First-principles data

Task: estimate the r2SCAN+rVV10 result for the barium cadmium tin arsenide Ba₄CdSnAs₄ (Cm, No. 8) (remark: doubtful: it includes the strain energy of another functional's geometry).
Answer: E_f -1.05 eV/atom

Q: What does GGA-PBEsol give for LaSn2 (Cmmm)?
A: The E_f is -0.74 eV/atom.

Q: What does PBE+D3(BJ) give for a sheet of BiSbSeTe2 (P21/m) (1 layer)?
A: The E_f is -0.14 eV/atom.

Task: estimate the rSCAN result for chalcopyrite AgGaS2 (I-42d) (remark: doubtful: it includes the strain energy of another functional's geometry).
Answer: E_f -0.65 eV/atom
When AgGaS2 (I-42d) is measured, the formation enthalpy is -302.8 kJ/mol (298 K, EMF).